r2SCAN+rVV10//rev-vdW-DF2 gives HiPr-amd adsorbed on Ni/Si-terminated NiSi(010) (axes b < a < c) (HiPr-amd: N,N'-diisopropylacetamidine) (remark: the same calculation in rev-vdW-DF2 missed its lab check on binding energies) an adsorption free energy in the harmonic approximation at 200 °C and 10 Pa of -1.07 eV, an adsorption free energy in the harmonic approximation at 300 °C and 10 Pa of -0.73 eV and an adsorption free energy in the harmonic approximation at 400 °C and 10 Pa of -0.40 eV.
optB88-vdW//rev-vdW-DF2 gives Al(C$_2$H$_5$)$_2$Cl(ads) on CoAl(110) with Al/Co termination (remark: the same calculation in rev-vdW-DF2 missed its lab check on binding energies) an adsorption free energy in the harmonic approximation at 300 °C and 10 Pa of -0.16 eV and an adsorption free energy in the harmonic approximation at 400 °C and 10 Pa of 0.12 eV.
rev-vdW-DF2 predicts that the N,N'-dimethylacetamidinate complex Al(Me-amd)(CH$_3$)$_2$ adsorbed on the Al-terminated (10-11) surface of Ni$_2$Al$_3$ (Me-amd: N,N'-dimethylacetamidinate) (remark: this method missed its lab check on binding energies) has an adsorption free energy in the harmonic approximation at 200 °C and 10 Pa of -0.57 eV, an adsorption free energy in the harmonic approximation at 300 °C and 10 Pa of -0.22 eV and an adsorption free energy in the harmonic approximation at 400 °C and 10 Pa of 0.13 eV.
r2SCAN+rVV10//rev-vdW-DF2 gives AlCl3 adsorbed on the Al/Ru termination of RuAl(110) (remark: the same calculation in rev-vdW-DF2 missed its lab check on binding energies; the slab's lower magnetic state isn't used) an adsorption free energy in the harmonic approximation at 200 °C and 10 Pa of -1.35 eV, an adsorption free energy in the harmonic approximation at 300 °C and 10 Pa of -1.10 eV and an adsorption free energy in the harmonic approximation at 400 °C and 10 Pa of -0.86 eV.
optB88-vdW//rev-vdW-DF2 predicts that Al(CH3CH(CH2)CH3)2(Me-amd) adsorbed on Al/Cu-terminated η2-CuAl(001) (axes b < c < a) (Me-amd: N,N'-dimethylacetamidinate) (remark: the same calculation in rev-vdW-DF2 missed its lab check on binding energies; some starts fell apart, so it may be short-lived) has an adsorption free energy in the harmonic approximation at 200 °C and 10 Pa of -0.51 eV, an adsorption free energy in the harmonic approximation at 300 °C and 10 Pa of -0.13 eV and an adsorption free energy in the harmonic approximation at 400 °C and 10 Pa of 0.23 eV.
r2SCAN+rVV10//rev-vdW-DF2 predicts that adsorbed BHF$_2$ on Rh(100) (remark: the same calculation in rev-vdW-DF2 missed its lab check on binding energies; some starts fell apart, so it may be short-lived) has an adsorption free energy in the harmonic approximation at 200 °C and 10 Pa of 0.86 eV, an adsorption free energy in the harmonic approximation at 300 °C and 10 Pa of 1.06 eV and an adsorption free energy in the harmonic approximation at 400 °C and 10 Pa of 1.25 eV.
optB88-vdW//rev-vdW-DF2 predicts that AlI3 adsorbed on Al-terminated D023-ZrAl3(110) (remark: the same calculation in rev-vdW-DF2 missed its lab check on binding energies; some starts fell apart, so it may be short-lived) has an adsorption free energy in the harmonic approximation at 200 °C and 10 Pa of -1.17 eV, an adsorption free energy in the harmonic approximation at 300 °C and 10 Pa of -0.90 eV and an adsorption free energy in the harmonic approximation at 400 °C and 10 Pa of -0.64 eV.
RPBE//rev-vdW-DF2 gives Al(EtCp)Cl2 adsorbed on Al-terminated NiAl(100) (remark: the same calculation in rev-vdW-DF2 missed its lab check on binding energies; an adsorbate's ring lies on the surface, and has nearly left its metal) an adsorption free energy in the harmonic approximation at 200 °C and 10 Pa of -0.23 eV, an adsorption free energy in the harmonic approximation at 300 °C and 10 Pa of 0.06 eV and an adsorption free energy in the harmonic approximation at 400 °C and 10 Pa of 0.36 eV.